Simulation summary

| compound | symmetry | functional | mean density of states in a window of roughly ±0.4 eV centred on E_F [states/eV per atom] | ω_max(Γ) of the simulation cell [cm^-1] | ΔE_mix vs. I4/mmm WCr₂ and I4/mmm WMo₂ [meV atom⁻¹] |
|---|---|---|---|---|---|
| W₂CrMo₃ | #38 | r²SCAN | 0.585 | 288.9 | 35.78 |